First-principles data

Compound & Symmetry & System & Theory & Remark & Result \\
\hline
ZrSiO₄ in non-crystalline form & - & one Ar atom, static, min.-energy site, 1 cell, d(center–nearest atom) = 2.42 Å in pristine glass, min. contact d(Ar···O) = 2.74 Å & r2SCAN+rVV10 & a learned potential made the glass & Ar Bader charge -0.01 e; largest single-atom displacement of the glass network 0.34 angstrom; glass strain energy 0.16 eV \\
freestanding (001)-oriented monoclinic ZrO₂ (P21/c) thin film with a thickness of 6 cation layers & - & 2×1 cell, bare, 1 Al_Zr + 1 H_i per 54 Å² cell, dopants in the second cation layer & PBEsol on r2SCAN+rVV10 geometries & the same calculation in r2SCAN+rVV10 missed its lab check & segregation energy relative to the film center (negative = favorable) -0.734 eV per Al \\
NH₂ adsorbed on the clean Cu(110) surface & - & undissociated, 0.93 molecules/nm² & r2SCAN+rVV10 & this method missed its lab check & adsorption energy E_ads (negative = exothermic) -3.08 eV \\
a single Ag adatom on Ta(110) under 1.5% of biaxial compression & - & - & RPBE & not checked against measurements & lowest-barrier direction's hop activation energy 0.228 eV \\
an intermediate of the gas-phase silylation In(CH3)3 + Si2Cl6 → In(SiCl3)(CH3)2 + SiCl3CH3 & - & singlet, whose only reacting bonds are the old Si-Si and the new Si-C & ωB97M-V//ωB97X-D3(BJ) & not checked against measurements & enthalpy relative to the separated reactants at 298 K 35.9 kJ/mol \\
bare anatase TiO₂(101) & - & band of the Mo-O stretch of O bonded to Mo (one mode per cell) at the reacting site after the step MoO2Cl2 → MoO2Cl* + Cl*, cell area 1.2 nm² & rev-vdW-DF2 & the product may have lower forms & mean length of the bonds involved in the stretch 1.680 angstrom \\
hydroxylated α-cristobalite SiO₂(101) (4.9 OH/nm², single silanols) & - & etch step (*NH)SiF(CH3)2 + HF(g) → *NH2 + SiF2(CH3)2(g) (HF breaking the last Si-N back bond), 1.63 nm² surface cell & rev-vdW-DF2//r2SCAN+rVV10 & not checked against measurements & reactant adsorption energy (negative if bound) -0.37 eV; reaction energy from separated reactants to separated products -0.57 eV; adsorbed product complex energy with respect to the isolated reactants -1.00 eV; desorption energy E_des of the volatile product 0.42 eV \\
orthorhombic C1 N4 Si2 & Aea2 & Pd dopant on a C site & r2SCAN with HSE06 band edges & less sure for a partly filled d or f shell; a charge may not be stable; the carriers may be the host's own; the host's gap may be too narrow & (+1/+2) defect level above the top of the valence band 0.00 eV; (+1/+2) defect level below the bottom of the conduction band 5.77 eV \\
In_Hf defect near the interface between amorphous HfO₂ and the amorphous In₂O₃ beneath it & - & 1.3 Å from interface 1 in a-HfO₂, coordinated by 6 O & TASK & one site in one model; a metastable level in HSE06; involves a charge at which the stack's own anions bond to each other; not converged with the cell's size; the same calculation in HSE06 missed its lab check & Fermi level above the amorphous In₂O₃ VBM at which charge states +1 and 0 have equal formation energy 0.89 eV \\
SiO₂-capped Si₀.₇₅Ge₀.₂₅(001) pseudomorphically strained to silicon & - & Ge vacancy (charge 0; 6.3 Å into the Si0.75Ge0.25 from the interface; nearest its centre are Si at 2.0 Å, Si at 2.0 Å and Ge at 2.0 Å) in a stack & PBEsol on HSE06 geometries & atoms' shifts narrowly missed their lab check; one small model of the interface; the alloy is an ordered stand-in & initial-state Si 2p BE shift due to the defect for the atom with the highest of 3 distinct values 3.9 Å from its center -0.01 eV; defect-induced initial-state Si 2p core-level shift for one atom 4.3 Å from the defect center -0.09 eV \\
reaction Ru(EtCp)2* → Ru(EtCp)* + (EtCp)* on Ru(10-15) precovered with 5.9 O per nm² & - & surface cell area 1.69 nm² & rev-vdW-DF2 & this method missed its lab check on clean surfaces' barriers; the layer rearranges into a higher form than its reference, and a lower one may exist; the search may have missed a lower arrangement of the layer & transition-state energy referenced to the vapour-phase reactant -1.58 eV; ΔETS relative to the clean surface (gas-phase reference for both) 1.44 eV \\
non-crystalline In–Ga–Zn oxide with [In]:[Ga]:[Zn] = 2:1:3 & - & Zn atom (bonded to 4 O; to 5 O without the defect; 2.34 Å from the defect) at an O vacancy holding one H (charge +1; as H on metal; the missing O was bonded to 3 In and 1 Zn; nearest metals In at 2.0 Å, Zn at 2.3 Å, In at 2.4 Å, In at 2.5 Å and Zn at 2.8 Å) & r2SCAN & such values missed their lab check; a learned potential made the glass & ⁶⁷Zn C_Q -20.3 MHz; asymmetry ηQ of the quadrupole coupling tensor 0.26 \\